DFT results

r2SCAN meta-GGA run on Li2AgAsS4 in I-42m, under biaxial strain of +1.5% in the (100) plane finished: static εr = 7.7
DFT (PBEsol) run on RbAgPbF6 in P312 finished: conduction-band effective mass = 1.00 m_0
r2SCAN meta-GGA run on LiZnPO4 in I-4 finished: conduction-band effective mass = 0.53 m_0
HSE06 hybrid DFT run on Sc2NiZn in P4/mmm finished: formation enthalpy = -0.46 eV/atom
r2SCAN meta-GGA run on TiW2Mo2C5 in P3m1 finished: magnetic moment = 0.06 Bohr magnetons per atom
DFT-LDA run on Ta3NbAs4 in C2 (remark: doubtful: it includes the strain energy of another functional's geometry) finished: formation enthalpy = -0.65 eV/atom
optB88-vdW run on Ti3Rh2CoAl3 in P-62m finished: electronic density of states near the Fermi level (within about 0.2 eV) = 0.618 states/eV per atom, spin polarization near the Fermi level = 13.53 %, highest spin magnetic moment among all atomic sites = 0.429 μ_B
r2SCAN meta-GGA run on Sr3SiO in Imma finished: volumetric mass density = 3.983 g cm⁻³, ⟨dNN⟩ = 2.669 angstrom, lattice constant a = 7.106 angstrom, length of lattice vector b = 10.08 angstrom, unit-cell parameter c = 7.148 angstrom, average nearest-neighbor distance at the 12-coordinate Si site = 3.572 angstrom
DFT (PBEsol) run on HfTi2ZrO8 in Imm2 finished: formation enthalpy = -3.33 eV/atom
HISS run on Pb3Zn2S4Te in R3m (remark: doubtful: so small a gap may close between the k-points) finished: calculated band gap = 0.06 eV
HSE06+D3 run on PbBrI in R-3m, at 3 GPa (remark: without LO-TO splitting) finished: highest phonon wavenumber at q = 0 (without LO–TO splitting) = 151 cm⁻¹
PET-OMat-S (machine-learned potential) run on KLaSSe in R3m finished: mean atomic volume = 31.1 Å3/atom
r2SCAN meta-GGA run on Ba2HgS2Br2 in C2/m finished: formation enthalpy = -1.88 eV/atom
v2-sregTM run on TmBi2O4Br in P4/mmm finished: magnetic moment = 0.25 Bohr magnetons per atom
r2SCAN meta-GGA run on AgZnAsO4 in I-4, under biaxial strain of -0.75% in the (001) plane finished: static εr = 7.6
rVV10 run on In2TeS4 in C2/m, (001) biaxial strain, ε∥ = -2.25%, ε⊥ = 0 finished: lowest Γ-point phonon frequency excluding acoustic modes (imaginary reported as negative) = 29.61 cm⁻¹
r²SCAN+rVV10 run on In3Cr2NiO6 in C2/m (remark: not the ground state) finished: mean atomic volume = 12.4 Å3/atom
RPA@r²SCAN run on Rb4SeTe in R-3m finished: formation enthalpy = -1.23 eV/atom
DFT (PBEsol) run on CoF3 in R-3c finished: magnetic moment = 0.51 Bohr magnetons per atom
optPBE-vdW run on VNO2F6 in Cmmm, at 4 GPa finished: lowest Γ-point phonon frequency excluding acoustic modes (imaginary reported as negative) = -31.76 cm⁻¹
r2SCAN meta-GGA run on YScPdPt in Amm2 finished: volumetric mass density = 8.837 g cm⁻³, ⟨dNN⟩ = 2.784 angstrom, lattice constant a = 4.494 angstrom, length of lattice vector b = 3.610 angstrom, unit-cell parameter c = 10.09 angstrom, average nearest-neighbor distance at the 9-coordinate Pt site = 2.886 angstrom
MACE-MPA-0 (machine-learned potential) run on Y3CuO6 in P-1 finished: formation enthalpy = -2.93 eV/atom
HSE06 hybrid DFT run on SnO2 in Ama2 finished: volumetric mass density = 3.543 g cm⁻³, ⟨dNN⟩ = 1.931 angstrom, lattice constant a = 9.701 angstrom, length of lattice vector b = 10.03 angstrom, unit-cell parameter c = 5.806 angstrom, average nearest-neighbor distance at the 4-coordinate Sn site = 1.931 angstrom [measured: SnO2 (tetragonal, P42/mnm): density = 6.85 g/cm³ (298 K)]
DFT (PBEsol) run on KAuICl in R3m (remark: without LO-TO splitting) finished: highest phonon wavenumber at q = 0 (without LO–TO splitting) = 320 cm⁻¹